| Crystal | Symmetry | Functional | me* along b [m₀] | Electron effective mass at 4° from the a axis [m₀] | Effective electron mass at 4° to the ab-plane normal [m₀] |
|---|---|---|---|---|---|
| Na₂Al₂As₃ (sodium aluminum arsenide) | P2₁/c, #14 | r²SCAN | 0.23 | 0.70 | 1.8 |